- bare β-Ga$_2$O$_3$(010), ordered monolayer of the alcohol C4H10O (R-OH → RO* + H*, R = butyl, H* on a surface anion), packing density 4.37 molecules/nm², 3 per supercell: rev-vdW-DF2 (remark: this kind of calculation missed its lab check; such changes were mostly too negative; includes a rearrangement of the surface) change in work function on coating (the step in the vacuum level, with no band bending) -1.25 eV
- hydroxylated monoclinic ZrO$_2$($\bar{1}$11) at a bridging-OH density of 4.5 nm⁻², ordered monolayer of the aminosilane C8H21NSi (O-H* + R-SiMe2(NMe2) → O-SiMe2R* + HNMe2, R = butyl), packing density 2.25 molecules/nm², 1 per supercell: optB88-vdW on rev-vdW-DF2 geometries (remark: this kind of calculation missed its lab check; such changes were mostly too negative; includes a rearrangement of the surface) change in work function on coating (the step in the vacuum level, with no band bending) 0.13 eV
- uncoated rutile-phase TiO$_2$(110), ordered monolayer of the thiol C11H25NS (R-SH → RS* + H*, R = 11-aminoundecyl, H* on a surface anion), packing density 5.23 molecules/nm², 2 per supercell: rev-vdW-DF2 (remark: this kind of calculation missed its lab check; sensitive to the slab's thickness; such changes were mostly too negative; not every molecule is bonded to the surface; protons moved, so the layer isn't quite the equation's product) change in work function on coating (the step in the vacuum level, with no band bending) -0.37 eV
- clean Ag(111) single-crystal surface, ordered monolayer of the alkyne C10H18 (R-C≡CH → RCC* + ½ H2, R = octyl), packing density 4.63 molecules/nm², 1 per supercell: optB88-vdW on rev-vdW-DF2 geometries (remark: this kind of calculation missed its lab check; such changes were mostly too negative; noisy by about 0.05 eV) change in work function on coating -1.56 eV
- bare wurtzite ZnO(10-10), ordered monolayer of the thiol C6H6S (R-SH → RS* + H*, R = phenyl, H* on a surface anion), 2.39 molecules per nm², 2 per cell: r2SCAN+rVV10 on rev-vdW-DF2 geometries (remark: this kind of calculation missed its lab check; such changes were mostly too negative) change in work function on coating (the step in the vacuum level, with no band bending) -0.36 eV
- hydroxylated α-quartz SiO$_2$(0001) (9.7 geminal silanols/nm²), ordered monolayer of the aminosilane C10H12F5NSi (O-H* + R-SiMe2(NMe2) → O-SiMe2R* + HNMe2, R = pentafluorophenyl), packing density 1.95 molecules/nm², 2 per supercell: BEEF-vdW on rev-vdW-DF2 geometries (remark: this kind of calculation missed its lab check; such changes were mostly too negative) change in work function on coating (the step in the vacuum level, with no band bending) -0.14 eV
- clean Au(111) single-crystal surface, ordered monolayer of the phosphonic acid C11H23O3P (R-PO(OH)2 → RPO3H* + ½ H2, R = undec-10-enyl), packing density 4.58 molecules/nm², 1 per supercell: r2SCAN+rVV10 on rev-vdW-DF2 geometries (remark: this kind of calculation missed its lab check; such changes were mostly too negative; without the herringbone reconstruction) change in work function on coating -0.67 eV
- adsorbate-free RuAl(110), ordered monolayer of the sulfonic acid C18H38O3S (R-SO3H → RSO3* + ½ H2, R = octadecyl), packing density 3.19 molecules/nm², 2 per supercell: BEEF-vdW on rev-vdW-DF2 geometries (remark: this kind of calculation missed its lab check; r2SCAN+rVV10's magnetism here may be an artefact; such changes were mostly too negative) change in work function on coating -0.84 eV
- adsorbate-free RuO$_2$(110), ordered monolayer of the carboxylic acid C7H6O2 (R-COOH → RCOO* + H*, R = phenyl, H* on a surface anion), packing density 2.55 molecules/nm², 1 per supercell: optB88-vdW on rev-vdW-DF2 geometries (remark: this kind of calculation missed its lab check; r2SCAN+rVV10's magnetism here may be an artefact; such changes were mostly too negative; noisy by about 0.05 eV; without spin, though the layer may be magnetic) change in work function on coating -1.38 eV
- clean Ta(110) single-crystal surface, ordered monolayer of the sulfonic acid C4H10O3S (R-SO3H → RSO3* + ½ H2, R = butyl), packing density 3.72 molecules/nm², 2 per supercell: BEEF-vdW on rev-vdW-DF2 geometries (remark: this kind of calculation missed its lab check; such changes were mostly too negative) change in work function on coating -3.03 eV
- bare Ru(0001), ordered monolayer of C6H6O (R-OH → RO* + ½ H2, R = phenyl), 3.17 molecules per nm², 1 per cell: BEEF-vdW on rev-vdW-DF2 geometries (remark: this kind of calculation missed its lab check; such changes were mostly too negative; a ring has leant over, and binds through its carbons) change in work function on coating -1.23 eV
- clean Co(0001) single-crystal surface, ordered monolayer of the phosphonic acid C12H24F3O3P (R-PO(OH)2 → RPO3H* + ½ H2, R = 12,12,12-trifluorododecyl), packing density 4.76 molecules/nm², 1 per supercell: r2SCAN+rVV10 on rev-vdW-DF2 geometries (remark: this kind of calculation missed its lab check; such changes were mostly too negative) change in work function on coating -0.52 eV
- clean Pd(111) single-crystal surface, ordered monolayer of the phosphonic acid C8H19O3P (R-PO(OH)2 → RPO3H* + ½ H2, R = octyl), packing density 5.09 molecules/nm², 1 per supercell: BEEF-vdW on rev-vdW-DF2 geometries (remark: this kind of calculation missed its lab check; r2SCAN+rVV10's magnetism here may be an artefact; such changes were mostly too negative) change in work function on coating -1.41 eV
- diamond(111), with one H on each top C atom, ordered monolayer of the alkene C10H20 (C-H* + R-CH=CH2 → C-CH2CH2R*, R = octyl), 3.65 molecules per nm², 1 per cell: r2SCAN+rVV10 on rev-vdW-DF2 geometries (remark: this kind of calculation missed its lab check; such changes were mostly too negative) change in work function on coating (the step in the vacuum level, with no band bending) -0.35 eV
- clean Cu(111) single-crystal surface, ordered monolayer of the phosphonic acid C6H2F5O3P (R-PO(OH)2 → RPO3H* + ½ H2, R = pentafluorophenyl), packing density 3.64 molecules/nm², 2 per supercell: rev-vdW-DF2 (remark: this kind of calculation missed its lab check; such changes were mostly too negative) change in work function on coating 0.24 eV
- clean Rh(111) single-crystal surface, ordered monolayer of the alcohol C10H5F17O (R-OH → RO* + ½ H2, R = 1H,1H,2H,2H-perfluorodecyl), packing density 2.68 molecules/nm², 1 per supercell: r2SCAN+rVV10 on rev-vdW-DF2 geometries (remark: this kind of calculation missed its lab check; such changes were mostly too negative) change in work function on coating -0.64 eV